r2SCAN+rVV10 predicts that the band of the O-H stretch of hydrogen-bonded OH bonded to Si (the lower in wavenumber of 2 such; one mode per cell) at the reacting site after the step Al-O-H* + Hf(NMe2)4 → Al-O-Hf(NMe2)3* + HNMe2 (earlier: AlMe3 monomer binds at O-H and loses Me as CH4, then H2O replaces the grafted group's Me with OH, releasing CH4 (twice)) on low-cristobalite SiO₂(101) (single-silanol coverage: 4.9 nm⁻²) (1.6 nm² cell) (remark: the product may have lower forms) has an average length of the bonds undergoing the stretching vibration of 1.062 Å, a bond-parallel Cartesian force constant k∥ between the two bonded atoms of 16.1 eV/Å² and a d(H···N) of 1.55 Å.